Calculations on an O atom (bonded to 3 Ga; 3.63 Å from the defect) at interstitial H (charge -1; as a hydroxyl; nearest metals Zn at 2.4 Å, In at 2.7 Å, In at 2.8 Å, Ga at 2.8 Å and Ga at 3.0 Å) in amorphous In-Ga-Zn oxide (In:Ga:Zn = 1:3:2) with LAK on r²SCAN geometries (remark: such values missed their lab check; a learned potential made the glass; it may ionize in a larger cell; metals trap two of the electrons, and in HSE06 such forms are almost never as stable as charge +1) yield a quadrupole coupling C_Q of ¹⁷O of 3.55 MHz.
With ωB97X-D3(BJ), we obtain for gaseous SiCl3I (name: trichloroiodosilane) a Si-Cl distance (center to ligand) of 2.023 Å, a Si-I distance of 2.387 Å, a Cl-Si-Cl angle of 109 degrees and a Cl-Si-I angle of 110 degrees.
Calculations on [Co(OH)(H$_2$O)$_5$]²⁺(aq) ⇌ [Co(OH)$_2$(H$_2$O)$_4$]⁺(aq) + H⁺(aq) with r²SCAN-D4/SMD//B3LYP-D4 with no outer waters and a literature proton hydration energy (remark: the same calculation in ωB97M-V/SMD missed its lab check; the method's mean absolute error on like measurements is 4.0 log units) yield a pKa at 25 °C of -0.4.
Calculations on an O atom (bonded to 2 In and 1 Zn; 3.99 Å from the defect) at an O vacancy holding two H (charge 0; as two H on metals; the missing O was bonded to 2 Ga and 1 Zn; nearest metals Ga at 1.7 Å, Ga at 1.9 Å, Zn at 3.4 Å, In at 3.9 Å and Ga at 4.1 Å) in underdense amorphous InGaZnO$_4$ of density 5.24 g/cm³ with LAK on r²SCAN geometries (remark: such values missed their lab check; a learned potential made the glass) yield a quadrupole coupling C_Q of ¹⁷O of 4.88 MHz.
With optB88-vdW//rev-vdW-DF2, we obtain for *CH$_3$CH$_2$I → *C$_2$H$_5$ + *I over Mo(110) (remark: the same calculation in rev-vdW-DF2 missed its lab check) an activation barrier from the adsorbed reactant of 0.26 eV and an energy of the transition state relative to the gas-phase reactant of -1.15 eV.
Calculations on As migration by the interstitial mechanism in bixbyite In2O3 (Ia-3) (path: the lowest for long-range travel, charge +3) with HSE (remark: a rival form or path lies close; not checked against measurements) yield a lowest principal value of the saddle's elastic dipole less the ground state's orientation average (positive if it expands the crystal) of -1.2 eV, a middle principal value of the saddle's elastic dipole less the ground state's orientation average (positive if it expands the crystal) of 7.6 eV and a highest principal value of the saddle's elastic dipole less the ground state's orientation average (positive if it expands the crystal) of 9.9 eV.
Calculations on the reaction cyclo[C(C)CCHC(CC)CHCH]* → CCHC(CC)CHCHCC* on Ru(0001) precovered with 9.8 O per nm² (1.02 nm² cell) with harmonic transition-state theory on r²SCAN+rVV10//rev-vdW-DF2 (remark: the same calculation in rev-vdW-DF2 missed its lab check on clean surfaces' barriers; the layer rearranges into a higher form than its reference, and a lower one may exist) yield a log10 of the forward rate constant in s⁻¹ (200 °C) of 0.8, a log10 of the forward rate constant in s⁻¹ (300 °C) of 3.1 and a log10 of the forward rate constant in s⁻¹ (400 °C) of 4.8.
With r²SCAN, we obtain for F bound to the Al vacancy in AlRu (Pm$\bar{3}$m, no. 221) (2 Al and 2 Ru neighbouring F, after migration of one Ru from its own sublattice to that of Al, energy to create the vacancy included, F supplied by F$_2$ gas, Al removed to a pure Al reservoir) (remark: not checked against measurements) a solution energy (without zero-point energy) of 1.67 eV and a solution energy (with zero-point energy) of 1.68 eV.
Calculations on the gas-phase ion-pair formation e⁻ + PhNMe2 → C8H10N⁺ (SMILES [CH2]N(C)c1ccccc1) + H⁻ + e⁻ (parent molecule: N,N-dimethylaniline) with PBE0-D3(BJ)//ωB97X-D3(BJ) (remark: not checked against measurements) yield a thermochemical threshold energy at 0 K of 8.82 eV.
Calculations on an O atom (in C7H11HfO2; bonded to H and Hf; accepting an H bond from O, donating an H bond to O) of the adsorbed product of the step O-Hf(MeCp)2(OMe)* + H2O → O-Hf(MeCp)(OH)(OMe)* + MeCpH (earlier: Hf(MeCp)2Me(OMe) binds at O-H and loses Me as CH4) on α-cristobalite SiO$_2$(101) slab with single (Q3) silanols at a coverage of 4.9 nm⁻² (surface coverage 0.61 nm⁻²) with r²SCAN ΔSCF on r²SCAN+rVV10 geometries (remark: its lab check passed, but had no case like this; the product may have lower forms) yield a core-level O 1s binding energy (from the vacuum level of the adsorbate-free surface, calibrated to one measured line) of 537.28 eV, a core-level O 1s binding-energy shift (relative to the substrate's own line) of -0.69 eV, an initial-state part of the O 1s shift (relative to the substrate's own line) of -0.34 eV and a final-state (screening) part of the O 1s shift (relative to the substrate's own line) of -0.35 eV.
With r²SCAN-D4//ωB97X-D3(BJ), we obtain for the gas-phase dissociation TeH(NEtMe) → TeH + NEtMe (remark: not checked against measurements) a bond dissociation energy at 0 K of 1.43 eV.
With RPBE on rescaled rev-vdW-DF2 geometries, we obtain for Al substituting for one Ti atom at a depth of 1.8 Å in Si-terminated C54 TiSi$_2$(111) (shortest axis a, longest axis c) (remark: the same calculation in rev-vdW-DF2 missed its lab check on pure metals; the clean surface is partly reconstructed) a substitution energy (Al taken from solid Al, Ti returned to solid Ti) of 2.43 eV and a segregation energy (from the like site 4.7 Å deep, negative if this site is favored) of -0.42 eV.
Calculations on TaBr$_5$* + AlI$_3$* -> AlBrI$_3$* + TaBr$_4$* on Al-terminated Al$_3$Ta (110) with harmonic transition-state theory on rev-vdW-DF2 (remark: this method missed its lab check on barriers; a bond is so stretched that an adsorbate may be little more than its pieces; further bonds break past the saddle) yield a log10 of the backward rate constant in s⁻¹ (300 °C, per site at unit coverages) of 1.4.
Calculations on the reaction O-H* + MoF6 → O-MoF5* + HF (with that O pulled off the surface) on amorphous HfO$_2$ with 6.7×10¹⁴ OH/cm² (slab cell with a surface area of 1.19 nm²) with r²SCAN+rVV10 (remark: one patch of a glass that a learned potential made; other bonds change too) yield a Bader charge of the reacting Mo atom at the transition state of 3.07 e and a Bader charge of the reacting F atom at the transition state of -0.78 e.
With PBE0-D3(BJ)//ωB97X-D3(BJ), we obtain for the dissociative (e,2e) reaction of gas-phase SeI$_4$ leading to neutral SeI$_3$ and the I⁺ ion (remark: not checked against measurements) a thermochemical threshold energy at 0 K of 11.03 eV.
With HSE, we obtain for an O vacancy near the interface of monoclinic HfO2(001) on amorphous SiO2 (2.5 Å into the monoclinic HfO2 from interface 1, at a site bonded to 4 Hf) (remark: one site in one model; this method missed its lab check) an effective correlation energy U (charge +1) of -0.14 eV, an effective correlation energy U (charge 0) of 1.63 eV and an effective correlation energy U (charge -1) of 0.41 eV.